First-principles data

1. a-HfO2 with an OH site density of 6.7 sites/nm², reaction O-H* + HfCp(OMe)3 → O-Hf(C5H5)(OMe)2* + MeOH (HfCp(OMe)3 = (cyclopentadienyl)trimethoxohafnium) at a full inhibitor layer of butanethiol (bound by BuSH + OH* → C4H9S* + H2O; 3.3 per nm²), less one molecule per cell,, surface cell area 1.19 nm², p = 10 Pa: transition-state theory on HSE06-D3(BJ)//r2SCAN+rVV10 (remark: not checked against measurements; one patch of a glass that a learned potential made; with estimated vibrations) activation energy for reaction out of the adsorbed state from the Arrhenius equation at 250 °C 0.65 eV, log10(k/s⁻¹) from the adsorbed state at 250 °C 6.8, lg(k_rev/s⁻¹), T = 250 °C 12.8, log10 γ (γ = reaction probability per collision) at 250 °C -0.5
2. pristine (100) surface of TiN, reaction [C6H5O]* + MoCl5 → Cl* + [C6H5O]MoCl4 at a full inhibitor layer of phenol (bound by phenol → C6H5O* + ½ H2; 5.6 per nm²), surface cell area 1.78 nm², p = 10 Pa: transition-state theory on optB88-vdW//r2SCAN+rVV10 (remark: not checked against measurements; from a constrained structure, not a true saddle; its electronic state is in doubt; the adsorbed precursor is ionized, so this holds only at about one per cell; the final products' energy is unknown; with estimated vibrations) log10 of the net rate per site in s⁻¹ at 250 °C, for this reaction in the absence of competing ones -52.6, log10 of the net rate per site in s⁻¹ at 400 °C, for this reaction in the absence of competing ones -41.4, log10 of the net rate per site in s⁻¹ at 550 °C, for this reaction in the absence of competing ones -34.2
3. clean (110) facet of W, reaction C3H7O* → C3H7* + O* at a full inhibitor layer of isopropanol (bound by iPrOH → C3H7O* + ½ H2; 4.0 per nm²), in-plane cell area 1.48 nm²: r2SCAN+rVV10 (remark: this method missed its lab check on layers' densities and losses; a higher saddle may lie on the way; an unconfirmed saddle; its electronic state is in doubt) activation energy Ea 0.58 eV
4. low-cristobalite SiO2(101) carrying 4.9 Si-H moieties per nm², (1-ethyl-1,4-cyclohexadiene)(ethylbenzene)ruthenium adsorbed, in-plane cell area 1.63 nm²: transition-state theory on ωB97M-V//r2SCAN+rVV10 (remark: not checked against measurements) molecular desorption activation energy from the local Arrhenius slope at 250 °C 0.64 eV, log10 of the first-order rate constant for molecular desorption in s⁻¹ at 150 °C 10.1, log10 of the first-order rate constant for molecular desorption in s⁻¹ at 250 °C 11.5, log10 of the first-order rate constant for molecular desorption in s⁻¹ at 350 °C 12.5